DFT results

When the gas-phase ion-pair formation e⁻ + GeHMe3 → GeMe3⁺ + H⁻ + e⁻ is calculated with r2SCAN-D4//ωB97X-D3(BJ) (remark: not checked against measurements), the 0 K thermochemical threshold energy is 9.19 eV.

We ran r2SCAN-D4//ωB97X-D3(BJ) on the gas-phase ion-pair formation e⁻ + AsH2(NHMe) → AsH2⁻ + NHMe⁺ (rearranged) + e⁻ (remark: not checked against measurements) and found that its 0 K thermochemical threshold energy is 7.31 eV.

When the process InF2(NH2)(g) + e⁻ → InF(NH2)(g) + F⁺(g) + 2e⁻ is calculated with PBE0-D3(BJ)//ωB97X-D3(BJ) (remark: not checked against measurements), the 0 K thermochemical threshold energy is 21.88 eV.

When the gas-phase dissociative electron attachment e⁻ + Ru(CO)4(CNMe) → Ru(CO)4 + CNMe⁻ (as loosely held pieces) (CNMe: methyl isocyanide) is calculated with r2SCAN-D4//ωB97X-D3(BJ) (remark: not checked against measurements), the 0 K thermochemical threshold energy is 1.84 eV.

When the gas-phase dissociative ionization e⁻ + IrCp(CO)(NMe3) → Ir(CO)(NMe3) + Cp⁺ + 2 e⁻ is calculated with r2SCAN-D4//ωB97X-D3(BJ) (remark: not checked against measurements), the 0 K thermochemical threshold energy is 11.08 eV.

We ran B2GP-PLYP-D3(BJ)//ωB97X-D3(BJ) on the gas-phase ion-pair formation e⁻ + Hhfac → CF3C(OH)CC(O)CF3⁺ (rearranged) + H⁻ + e⁻ (parent molecule: hexafluoroacetylacetone (enol)) (remark: not checked against measurements) and found that its 0 K thermochemical threshold energy is 14.02 eV.

We ran PBE0-D3(BJ)//ωB97X-D3(BJ) on the gas-phase ion-pair formation e⁻ + Si(OMe)2(OiPr) → Si(OMe)2⁺ + OiPr⁻ + e⁻ (remark: not checked against measurements) and found that its 0 K thermochemical threshold energy is 9.66 eV.

We ran CCSD(T)//ωB97X-D3(BJ) on the dissociative attachment of a free electron to ZrHF2 (gas phase, products ZrHF⁻ and F) (remark: not checked against measurements; spin-contaminated) and found that its 0 K thermochemical threshold energy is 6.03 eV.

We ran CCSD(T)//ωB97X-D3(BJ) on the dissociative attachment of a free electron to WH2Cl4 (gas phase, products WH2Cl3⁻ and Cl) (remark: not checked against measurements) and found that its 0 K thermochemical threshold energy is 0.37 eV.

We ran CCSD(T)//ωB97X-D3(BJ) on the dissociative attachment of a free electron to Mo(O)H (gas phase, products MoO⁻ and H) (remark: not checked against measurements; some of this molecule's thresholds have a large triples correction; a ground state's spin is unsure) and found that its 0 K thermochemical threshold energy is 1.73 eV.

When the gas-phase dissociative ionization e⁻ + TeH(SMe) → TeH + SMe⁺ + 2 e⁻ is calculated with B2GP-PLYP-D3(BJ)//ωB97X-D3(BJ) (remark: not checked against measurements), the 0 K thermochemical threshold energy is 11.15 eV.

When the gas-phase dissociative ionization e⁻ + AlMe2(dmae) → AlMe(dmae) + CH3⁺ + 2 e⁻ (dmae: 2-dimethylaminoethoxo) is calculated with B2GP-PLYP-D3(BJ)//ωB97X-D3(BJ) (remark: not checked against measurements), the 0 K thermochemical threshold energy is 13.41 eV.